compound, space group, functional, remark, ΔHf [eV atom⁻¹]
RuRhCo2Al4, "Pmm2, orthorhombic", DFT-PBEsol, -, -0.75
Fe6Al2C, "P4/mmm, tetragonal", DFT-PBEsol, -, -0.22
SnGe3C4, "C2/m, monoclinic", PW91, doubtful: it includes the strain energy of another functional's geometry, 0.64
Nb4ZrN5, "R-3m, rhombohedral", DFT-PBEsol, -, -1.36
inverse spinel magnesium gallate, "Imma, orthorhombic", DFT-PBEsol, -, -2.26
RbBH8O7, "P-1, triclinic", DFT (LDA), doubtful: it includes the strain energy of another functional's geometry, -1.50
Fe2Pd, "P-6m2, hexagonal", AM05, doubtful: it includes the strain energy of another functional's geometry, 0.19
RbFeBr4, "P4/mmm, tetragonal", DFT-PBEsol, -, -0.93